| crystal | symmetry | case | method | lattice constant a [Å] | lattice constant c [Å] | density [g/cm³] | mean distance to the nearest neighbour [Å] | shortest distance from Zn to its first shell of neighbours [Å] | longest distance from Zn to its first shell of neighbours [Å] |
|---|---|---|---|---|---|---|---|---|---|
| Zn<sub>2</sub>Hg<sub>2</sub>Cd<sub>3</sub>Te<sub>7</sub> | R3m, rhombohedral | biaxially strained by +2.25% in the (0001) plane | GGA-PBE | 4.704 | 77.80 | 5.890 | 2.811 | 2.675 | 2.816 |